Simulation summary

At the GGA-PBEsol level, Mg2 S3 Se1 Zn2 [P3m1] shows a frequency of the lowest Γ-point optical mode (negative values denote imaginary frequencies) of 39.83 cm⁻¹, an orientationally averaged electronic relative permittivity εr,∞ of 5.321, an orientationally averaged refractive index in the long-wavelength limit of 2.307 and a birefringence (ne − no) of -0.043. At the r2SCAN meta-GGA level, Ti6N [P-31m] (+1% biaxial strain in the (0001) plane) shows a frequency of the lowest Γ-point optical mode (negative values denote imaginary frequencies) of 172.8 cm⁻¹. At the r²SCAN+D3(BJ) level, Sb2 Se5 Sn1 [P1] (-2.4% biaxial strain in the (001) plane) shows a frequency of the lowest Γ-point optical mode (negative values denote imaginary frequencies) of 38.06 cm⁻¹. At the GGA-PBEsol level, intermetallic HfPt₂Au [I4/mmm] (-0.5% biaxial strain in the (001) plane) shows a frequency of the lowest Γ-point optical mode (negative values denote imaginary frequencies) of 112.6 cm⁻¹. According to r2SCAN meta-GGA, In6 P1 Sb5 [C222] (at 1.5 GPa) has a frequency of the lowest Γ-point optical mode (negative values denote imaginary frequencies) of 37.84 cm⁻¹. According to r2SCAN meta-GGA, Ge1 Te4 Zn2 [I4̄2m] (-1.5% uniaxial strain along [100]) has a frequency of the lowest Γ-point optical mode (negative values denote imaginary frequencies) of 56.27 cm⁻¹. At the r2SCAN meta-GGA level, Ag1 In3 P2 Se2 [P4̄m2] shows a frequency of the lowest Γ-point optical mode (negative values denote imaginary frequencies) of 27.77 cm⁻¹. At the r²SCAN+D3(BJ) level, NbSe2I2 [C2/m] shows a frequency of the lowest Γ-point optical mode (negative values denote imaginary frequencies) of 49.78 cm⁻¹. At the HSE12s level, intermetallic NbW₆ [R3̄m] shows a frequency of the lowest Γ-point optical mode (negative values denote imaginary frequencies) of 147.2 cm⁻¹. At the r2SCAN meta-GGA level, intermetallic LaIrAl₃ [I4mm] (on the lattice of LaIrGa3) shows a frequency of the lowest Γ-point optical mode (negative values denote imaginary frequencies) of 70.96 cm⁻¹. According to MACE-MPA-0+D3(BJ) (machine-learned potential), Y2HfZrN2O4 [C2] has a frequency of the lowest Γ-point optical mode (negative values denote imaginary frequencies) of 100.4 cm⁻¹. According to GGA-PBEsol, lutetium dititanate (Lu₂Ti₂O₇) [C2/m] (+3% uniaxial strain along [001]) has a frequency of the lowest Γ-point optical mode (negative values denote imaginary frequencies) of 97.54 cm⁻¹. According to HSE06 hybrid DFT, scandium niobium sulfide (ScNbS₄) [P2/c] has a frequency of the lowest Γ-point optical mode (negative values denote imaginary frequencies) of 53.88 cm⁻¹. At the PET-OMat-S+D3(BJ) (machine-learned potential) level, Ba3HfZrTiO9 [P3m1] shows a frequency of the lowest Γ-point optical mode (negative values denote imaginary frequencies) of 90.57 cm⁻¹. At the GFN1-xTB (tight binding) level, Cu7Sn [Fm-3m] shows a frequency of the lowest Γ-point optical mode (negative values denote imaginary frequencies) of 70.17 cm⁻¹. At the GGA-PBEsol level, Li2TlGaS4 [I-4] (on the lattice of Li2TlGaSe4) shows a frequency of the lowest Γ-point optical mode (negative values denote imaginary frequencies) of 80.19 cm⁻¹, an orientationally averaged electronic relative permittivity εr,∞ of 5.751 and an orientationally averaged refractive index in the long-wavelength limit of 2.398.